- 6-fold site of α-AlF<sub>3</sub>(01-12), ligand transfer F* + Al(C2H5)3 → C2H5* + AlF(C2H5)2, which hands C2H5 to a top Al atom (originally bonded to 6 F), cell area 1.92 nm²: r2SCAN+rVV10 (remark: the product has a lower form) equilibrium length of the newly formed C-Al bond in the optimized product structure 1.96 Å